crystal  functional  result
Pnma Pd3B(001) on Fm-3m CaS(100)  r2SCAN+rVV10  closest atomic contact across the interface 1.94 angstrom; interface dipole 1.85 eV
P4/mmm FePd(001) on Pm-3m SrTiO3(100)  r2SCAN+rVV10  closest atomic contact across the interface 1.93 angstrom; interface dipole -0.111 eV
ThNi2(10-11) (P6/mmm)/AlGaN2(010) (Pmc21) [wurtzite (10-10)] interface  r2SCAN+rVV10  closest atomic contact across the interface 2.31 angstrom; interface dipole -0.917 eV
KF(100) (Fm-3m)/Ca2Ta2O7(100) (Fd-3m) interface  r2SCAN+rVV10  closest atomic contact across the interface 2.04 angstrom; interface dipole -1.88 eV
Cmcm BaPd(010) on Fm-3m YB12(111)  r2SCAN+rVV10  closest atomic contact across the interface 2.18 angstrom
TmIn3(100) (Pm-3m)/MgO(100) (Fm-3m) interface  r2SCAN+rVV10  closest atomic contact across the interface 2.36 angstrom; interface dipole 1.92 eV
Fm-3m NbC(100) on Fm-3m MgO(100), fit 2  r2SCAN+rVV10  closest atomic contact across the interface 2.50 angstrom; interface dipole 1.04 eV
P42/mnm TaO2(100) on P63mc GaN(11-20)  r2SCAN+rVV10  closest atomic contact across the interface 1.85 angstrom; interface dipole 1.31 eV
Gd2BiO2(001) (I4/mmm)/CaO(100) (Fm-3m) interface  r2SCAN+rVV10  closest atomic contact across the interface 3.48 angstrom; interface dipole 0.740 eV
Ag(110) (Fm-3m)/YNbO4(010) (C2/c) interface  r2SCAN+rVV10  closest atomic contact across the interface 2.35 angstrom; interface dipole 0.320 eV
NbIr3(111) (Pm-3m)/AlN(11-20) (P63mc) interface  r2SCAN+rVV10  closest atomic contact across the interface 2.06 angstrom; interface dipole 1.01 eV
TiW(111) (Fd-3m) [bcc (111)]/Li3As(0001) (P63/mmc) interface  r2SCAN+rVV10  closest atomic contact across the interface 2.59 angstrom
ScSb(100) (Fm-3m)/CaSe(100) (Fm-3m) interface  r2SCAN+rVV10  closest atomic contact across the interface 2.88 angstrom; interface dipole 1.34 eV
Fm-3m Au(111) on Fm-3m Li3Sb(110), fit 3  r2SCAN+rVV10  closest atomic contact across the interface 2.53 angstrom; interface dipole 1.26 eV
Ta3B2(100) (P4/mbm)/SnO2(100) (P42/mnm) interface, lattice match 2  r2SCAN+rVV10  closest atomic contact across the interface 1.39 angstrom; interface dipole -1.90 eV
Pm-3m LaZn(110) on F-43m BAs(110)  r2SCAN+rVV10  closest atomic contact across the interface 2.24 angstrom; interface dipole -1.92 eV